First-principles data

When Mn3V9Si4 (Pm-3m, #221) is calculated with GGA-PBEsol, the E_f is -0.31 eV per atom.
When Ta3NbRh12 (Im-3m) is calculated with GGA-PBEsol, the volume per atom is 14.2 Å³ per atom.
We ran r2SCAN meta-GGA on a neutral Sb vacancy (V_Sb) (next to 4 In) in In5GaSb6 (P2, #3) (24-atom cell) and found that its mean outward displacement of first-shell atoms from the defect site is -0.271 Å and its maximum atomic displacement in the host lattice is 0.962 Å.
When a neutral N vacancy in CaZrN2 (R-3m) (28-atom cell, from the pure elements) is calculated with HSE06 hybrid DFT (remark: doubtful: it includes the strain energy of another functional's geometry), the formation energy E_f is 3.66 eV.
When a Pt substitutional on Cr (Pt_Cr) (site 2 of 3) in chromium sesquiselenide (P-31c, #163) (1 in 16) is calculated with PBEsol+DMFT, the maximum long-time d-shell magnetic moment in the paramagnetic phase is 3.359 μ_B and the largest instantaneous d-electron local moment is 3.578 μ_B.
When LaFe2C2 (Fddd, #70) is calculated with HSE06 hybrid DFT, the density of states within about 0.2 eV of the Fermi energy is 0.356 states/eV per atom.
When Sn substituting for Co in D019 WCo3 (P63/mmc) (1 in 18) is calculated with GGA-PBEsol, the density of states within about 0.4 eV of the Fermi energy is 0.883 states/eV per atom, the net μ_spin per cell is 0.000 μ_B and the maximum local spin moment is 0.000 μ_B.
When the (101) Zr5Te4 surface (I4/m, #87) (14.3 Å film) is calculated with GGA-PBEsol, the density of states within about 0.2 eV of the Fermi energy is 0.786 states/eV per atom.